Calculated properties

According to N12-SX, Cd3Sn3S4Se2 in C2/m has a computed VBM–CBM gap of 0.63 eV.